Calculated properties

Ba₂CoRuO₆ (space group #164) by r2SCAN+U -> density 6.30 g/cm³, energy above competing phases 27 meV/atom
GdYb₄O₅ (space group #87) by r2SCAN meta-GGA -> density 11.26 g/cm³, cohesive energy 5.77 eV/atom, states at Fermi level 0.244 per eV per atom
PbGeF₈ (space group #148) by r2SCAN meta-GGA -> density 5.09 g/cm³, energy above competing phases 11 meV/atom, cohesive energy 3.66 eV/atom
silver vanadium trioxide (space group #119) by DFT (PBE) -> density 3.27 g/cm³, energy above competing phases 3 meV/atom, cohesive energy 5.15 eV/atom; vs experiment: AgVO3 (orthorhombic): density = 5200 kg/m³
MgTlBi (space group Pnma) by r2SCAN+rVV10 -> density 8.11 g/cm³, energy above competing phases -13 meV/atom, cohesive energy 2.44 eV/atom
La₂TeI₄ (space group #11) by r2SCAN+D4 -> density 5.35 g/cm³, energy above competing phases 30 meV/atom
CuAu-ordered copper indium ditelluride (space group #115) by DFT (PBE) -> density 5.75 g/cm³, energy above competing phases 3 meV/atom, cohesive energy 2.94 eV/atom, states at Fermi level 0.013 per eV per atom; vs experiment: CuInTe2 (I-42d): cohesive energy = 2.78 eV per atom (mass spectrometry); CuInTe2 (chalcopyrite, I-42d): density = 6.1 g/cm³
Bi₄Ge₅Te₁₁ (space group #166) by r2SCAN+D4 -> density 7.02 g/cm³, energy above competing phases 24 meV/atom
manganous acid (space group #12) by r2SCAN+U -> density 3.45 g/cm³; vs experiment: MnO(OH)2 (amorphous): density = 2.58 g/cm³
YBeC (space group #187) by r2SCAN meta-GGA -> density 4.92 g/cm³, cohesive energy 5.51 eV/atom, states at Fermi level 0.37 per eV per atom
K₃VSe₄ (space group #36), without spin polarization by DFT (PBE) -> density 3.07 g/cm³, cohesive energy 3.36 eV/atom
LuAlF₆ (space group #163) by r2SCAN meta-GGA -> density 5.19 g/cm³, energy above competing phases 45 meV/atom, cohesive energy 5.74 eV/atom